First-principles data

Sc₂B₃As₅ (Fmm2), at 0.5 GPa by rev-vdW-DF2 => volume 15.8 Å³ per atom
CdHgTe₂ (P3m1), -1% uniaxial strain along [11-20] by PET-OMAD-S (machine-learned potential) => lowest optical phonon at the zone centre (negative if imaginary) 19.44 cm⁻¹
NbMoS₄ (P-6m2), +0.5% uniaxial strain along [1-100] by r2SCAN meta-GGA => calculated band gap 0.00 eV
Ta₂NbCo₉ (P4/mmm), at 10 GPa by DFT (PBE) => change in volume -3.710 %
SnSi₄C₂Ge₃ (Cm) by DFT (PBEsol) => shortest distance from Si to its first shell of neighbours 1.879 Å, longest distance from Si to its first shell of neighbours 2.075 Å
MnCoO₂ (I4₁/amd) by MACE-MPA-0 (machine-learned potential) => elastic constant C44 74.47 GPa
CuAu-ordered Ga₂AsSb (P-4m2), +2.4% biaxial strain in the (001) plane, other dimensions held by MACE-MPA-0 (machine-learned potential) => energy relative to the unstrained cell 10.14 meV/atom, mean in-plane stress, positive in tension 2.412 GPa
Mo₄Te₃ (R-3m) by SevenNet-0 (machine-learned potential) (remark: doubtful: it includes the strain energy of another functional's geometry) => energy of formation 0.30 eV per atom
Zr₂SiC₃ (Cm) by DFT (PBEsol) => energy of formation 0.23 eV per atom
ScGa2In3N6 (C2/m), +3% uniaxial strain along [001] by mBJ => hole mass (harmonic mean over directions) 0.724 m_e
hcp Zn (P63/mmc) by rSCAN => density of states within about 0.2 eV of the Fermi level 0.182 states/eV per atom
NbTi₃O₈ (C2/m) by DFT (PBEsol) => shortest distance from Nb to another atom 1.987 Å
YAlN₂ (R3m) by PET-OMat-S (machine-learned potential) => energy of formation -1.22 eV per atom
InGa₂As₃ (P6₃mc) by GFN1-xTB (tight binding) => volume 24.5 Å³ per atom
BaSrZr2O6 (P4/mmm) by DFT (PBEsol) => calculated band gap 3.21 eV
cubic Ti₂C, -1% biaxial strain in the (001) plane by DFT (PBE) => density 4.486 g/cm³, mean distance to the nearest neighbour 2.098 Å, shortest distance from Ti to its first shell of neighbours 2.098 Å, longest distance from Ti to its first shell of neighbours 2.113 Å, strain normal to the (001) plane 1.081 %
Ca₅Ga₂As₆ (Pbam), +2.4% biaxial strain in the (100) plane by PET-OMAD-S (machine-learned potential) => energy relative to the unstrained cell 9.518 meV/atom, mean in-plane stress, positive in tension 2.658 GPa
HfZrTi₂S₈ (Pm) by DFT (PBE) => mean distance from the S site to its first shell of neighbours 2.543 Å
Mn₂FeCo (Pmm2) by MEAM (force field) => lowest optical phonon at the zone centre (negative if imaginary) 111.6 cm⁻¹
MgZrO3 (I4/mcm) by MACE-MPA-0 (machine-learned potential) => energy of formation -2.83 eV per atom
RbC₈ (P6/mmm), +1.5% biaxial strain in the (0001) plane by CHGNet 0.3.0 (machine-learned potential) (remark: doubtful: it relaxed to a cell whose proportions differ from the given one's by over 8%) => energy relative to the unstrained cell 8.812 meV/atom, mean in-plane stress, positive in tension 7.031 GPa
NbVO₅ (Pnma), +3.6% biaxial strain in the (001) plane by DFT (PBEsol) => energy relative to the unstrained cell 20.15 meV/atom, mean in-plane stress, positive in tension 5.629 GPa
Pd3Ni4 (R-3m), spins ferromagnetic by RPBE => net moment 0.50 μB per atom
Bi2InSb3Se9, sheet by revPBE (remark: doubtful) => ionization potential 5.29 eV